Simulation summary

PBEsol run on GaNb3C2 (P63/mmc, #194) finished: density of states within about 0.4 eV of the Fermi energy = 0.317 states/eV per atom
rev-vdW-DF2 run on Y8Se3 (R-3m, #166) finished: density of states within about 0.4 eV of the Fermi energy = 1.059 states/eV per atom